clean α-Al2O3(0001), surface Al atom (bonded to 3 O, and to Se of the adsorbate; 0.6 Å above the adsorbate-free surface's top heavy atom) beside reacted H2Se (split into HSe (on Al) and H (on O)), areal coverage of 0.73 per square nanometer
functional: PBEsol ΔSCF on r2SCAN+rVV10 geometries
remark: its lab check passed, but had no case like this; other products may be lower
Al 2p3/2 BE shift from the substrate signal: -0.21 eV